Calculations on NaAs$_{2}$F$_{7}$ in Imm2 with r²SCAN+rVV10 yield a magnetic moment of 0.00 μB/atom.
Calculations on Ba$_{2}$NiFeO$_{6}$ in R$\bar{3}$m with PBE+U (remark: the magnetic order is undecided) yield a magnetic moment of 0.40 μB/atom.
Calculations on CaGaSn in P63/mmc with r2SCAN yield a magnetic moment of 0.00 μB/atom.
Calculations on NaLuF$_{4}$ in P3 with r2SCAN yield a magnetic moment of 0.00 μB/atom.